DFT results

orthorhombic Lu3Y2Ge3 in Amm2 / DFT-r2SCAN / crystal density: 8.07 g cm⁻³ / energy above the convex hull of competing phases: 0 meV/atom / cohesive energy per atom: 5.00 eV/atom / DOS at the Fermi level: 0.46 per eV per atom
NbI2Cl3 in C2221 / r2SCAN+rVV10 / crystal density: 4.13 g cm⁻³ / energy above the convex hull of competing phases: 31 meV/atom / cohesive energy per atom: 3.40 eV/atom